{"formula": "MgLaGe", "sg": "P4/nmm, no. 129", "xc": "DFT (r2SCAN)", "La 5d PDOS at EF (states/eV/La atom)": 0.61, "La 4f PDOS at EF (states/eV/La atom)": 0.050, "Ge 4s PDOS at EF (states/eV/Ge atom)": 0.021, "Ge 4p PDOS at EF (states/eV/Ge atom)": 0.043}
{"formula": "CaSr9Ba2", "sg": "P4/mmm, no. 123", "xc": "DFT (r2SCAN)", "Ba 5d PDOS at EF (states/eV/Ba atom)": 0.99, "Sr 4d PDOS at EF (states/eV/Sr atom)": 0.63, "Ca 3d PDOS at EF (states/eV/Ca atom)": 0.30}
{"formula": "AgCo2Sc6", "sg": "Immm, no. 71", "xc": "DFT (r2SCAN)", "Sc 3d PDOS at EF (states/eV/Sc atom)": 1.06, "Co 3d PDOS at EF (states/eV/Co atom)": 0.59, "Ag 4d PDOS at EF (states/eV/Ag atom)": 0.067}
{"formula": "Pt5Pd4", "sg": "Immm, no. 71", "xc": "DFT (r2SCAN)", "Pd 4d PDOS at EF (states/eV/Pd atom)": 1.79, "Pt 5d PDOS at EF (states/eV/Pt atom)": 1.77}
{"formula": "Au2Pd4Ti", "sg": "C2/m, no. 12", "xc": "DFT (r2SCAN)", "Ti 3d PDOS at EF (states/eV/Ti atom)": 1.57, "Pd 4d PDOS at EF (states/eV/Pd atom)": 0.34, "Au 5d PDOS at EF (states/eV/Au atom)": 0.17}
{"formula": "NpSi3", "sg": "Pm-3m, no. 221", "xc": "DFT (r2SCAN)", "Np 6d PDOS at EF (states/eV/Np atom)": 0.14, "Np 5f PDOS at EF (states/eV/Np atom)": 1.39, "Si 3p PDOS at EF (states/eV/Si atom)": 0.10}
{"formula": "Ca2NiPd3As4", "sg": "P-4m2", "xc": "DFT (r2SCAN)", "Ca 3d PDOS at EF (states/eV/Ca atom)": 0.27, "Ni 3d PDOS at EF (states/eV/Ni atom)": 0.95, "Pd 4d PDOS at EF (states/eV/Pd atom)": 0.28, "As 4s PDOS at EF (states/eV/As atom)": 0.046, "As 4p PDOS at EF (states/eV/As atom)": 0.42}
{"formula": "Y6SbAs3Se2", "sg": "C2/m, no. 12", "xc": "r2SCAN+rVV10", "Y 4d PDOS at EF (states/eV/Y atom)": 0.47, "Sb 5s PDOS at EF (states/eV/Sb atom)": 0.002, "Sb 5p PDOS at EF (states/eV/Sb atom)": 0.10, "As 4s PDOS at EF (states/eV/As atom)": 0.003, "As 4p PDOS at EF (states/eV/As atom)": 0.069, "Se 4p PDOS at EF (states/eV/Se atom)": 0.065}
{"formula": "PtRhSc2", "sg": "P4/mmm, no. 123", "xc": "DFT (r2SCAN)", "Sc 3d PDOS at EF (states/eV/Sc atom)": 0.37, "Rh 4d PDOS at EF (states/eV/Rh atom)": 0.42, "Pt 5d PDOS at EF (states/eV/Pt atom)": 0.24}
{"formula": "NpAg3Se4", "sg": "C2/m, no. 12", "xc": "DFT (r2SCAN)", "Ag 4d PDOS at EF (states/eV/Ag atom)": 0.17, "Np 6d PDOS at EF (states/eV/Np atom)": 0.058, "Np 5f PDOS at EF (states/eV/Np atom)": 0.30, "Se 4p PDOS at EF (states/eV/Se atom)": 0.42}
{"formula": "Pd15InBi4", "sg": "P4/mmm", "xc": "DFT (r2SCAN)", "Pd 4d PDOS at EF (states/eV/Pd atom)": 0.45, "In 5s PDOS at EF (states/eV/In atom)": 0.064, "In 5p PDOS at EF (states/eV/In atom)": 0.19, "Bi 6s PDOS at EF (states/eV/Bi atom)": 0.053, "Bi 6p PDOS at EF (states/eV/Bi atom)": 0.86}
{"formula": "Rh4SnAs3", "sg": "Pm", "xc": "DFT (r2SCAN)", "Rh 4d PDOS at EF (states/eV/Rh atom)": 0.53, "Sn 5s PDOS at EF (states/eV/Sn atom)": 0.036, "Sn 5p PDOS at EF (states/eV/Sn atom)": 0.15, "As 4s PDOS at EF (states/eV/As atom)": 0.070, "As 4p PDOS at EF (states/eV/As atom)": 0.24}
{"formula": "Pt9PdTi2", "sg": "P4/mmm, no. 123", "xc": "DFT (r2SCAN)", "Ti 3d PDOS at EF (states/eV/Ti atom)": 0.35, "Pd 4d PDOS at EF (states/eV/Pd atom)": 0.79, "Pt 5d PDOS at EF (states/eV/Pt atom)": 0.77}
{"formula": "Pt4PdS8", "sg": "R-3m, no. 166", "xc": "DFT (r2SCAN)", "Pd 4d PDOS at EF (states/eV/Pd atom)": 0.36, "Pt 5d PDOS at EF (states/eV/Pt atom)": 0.099, "S 3p PDOS at EF (states/eV/S atom)": 0.082}
{"formula": "In3AuLa4", "sg": "P4/mmm, no. 123", "xc": "DFT (r2SCAN)", "La 5d PDOS at EF (states/eV/La atom)": 1.06, "La 4f PDOS at EF (states/eV/La atom)": 0.11, "Au 5d PDOS at EF (states/eV/Au atom)": 0.14, "In 5s PDOS at EF (states/eV/In atom)": 0.039, "In 5p PDOS at EF (states/eV/In atom)": 0.40}
{"formula": "ZnAuCu4", "sg": "P21/m, no. 11", "xc": "DFT (r2SCAN)", "Cu 3d PDOS at EF (states/eV/Cu atom)": 0.089, "Au 5d PDOS at EF (states/eV/Au atom)": 0.077, "Zn 3d PDOS at EF (states/eV/Zn atom)": 0.006}
{"formula": "Cr5Al8", "sg": "R3m", "xc": "DFT (r2SCAN)", "Cr 3d PDOS at EF (states/eV/Cr atom)": 0.41, "Al 3p PDOS at EF (states/eV/Al atom)": 0.13}
{"formula": "SnGaNb6", "sg": "Amm2, no. 38", "xc": "DFT (r2SCAN)", "Nb 4d PDOS at EF (states/eV/Nb atom)": 0.61, "Ga 4s PDOS at EF (states/eV/Ga atom)": 0.021, "Ga 4p PDOS at EF (states/eV/Ga atom)": 0.26, "Sn 5s PDOS at EF (states/eV/Sn atom)": 0.015, "Sn 5p PDOS at EF (states/eV/Sn atom)": 0.18}
{"formula": "Sn2ZrSc3", "sg": "Cmmm, no. 65", "xc": "DFT (r2SCAN)", "Sc 3d PDOS at EF (states/eV/Sc atom)": 0.68, "Zr 4d PDOS at EF (states/eV/Zr atom)": 0.87, "Sn 5s PDOS at EF (states/eV/Sn atom)": 0.005, "Sn 5p PDOS at EF (states/eV/Sn atom)": 0.11}
{"formula": "Zn10Pd2Mg", "sg": "Fmmm, no. 69", "xc": "DFT (r2SCAN)", "Pd 4d PDOS at EF (states/eV/Pd atom)": 0.17, "Zn 3d PDOS at EF (states/eV/Zn atom)": 0.006}
{"formula": "AlNbSc2B8", "sg": "P6/mmm, no. 191", "xc": "DFT (r2SCAN)", "Sc 3d PDOS at EF (states/eV/Sc atom)": 0.40, "Nb 4d PDOS at EF (states/eV/Nb atom)": 0.40, "Al 3p PDOS at EF (states/eV/Al atom)": 0.037, "B 2p PDOS at EF (states/eV/B atom)": 0.093}
{"formula": "InPtEr", "sg": "P-62m, no. 189", "xc": "DFT (r2SCAN)", "Er 5d PDOS at EF (states/eV/Er atom)": 0.98, "Pt 5d PDOS at EF (states/eV/Pt atom)": 0.24, "In 5s PDOS at EF (states/eV/In atom)": 0.025, "In 5p PDOS at EF (states/eV/In atom)": 0.79}
{"formula": "Y4CTe2Se", "sg": "P2/m", "xc": "DFT (r2SCAN)", "Y 4d PDOS at EF (states/eV/Y atom)": 0.56, "C 2p PDOS at EF (states/eV/C atom)": 0.069, "Te 5s PDOS at EF (states/eV/Te atom)": 0.004, "Te 5p PDOS at EF (states/eV/Te atom)": 0.086, "Se 4p PDOS at EF (states/eV/Se atom)": 0.047}
{"formula": "Au2Mg3Ca", "sg": "Pmc21, no. 26", "xc": "DFT (r2SCAN)", "Ca 3d PDOS at EF (states/eV/Ca atom)": 0.51, "Au 5d PDOS at EF (states/eV/Au atom)": 0.038}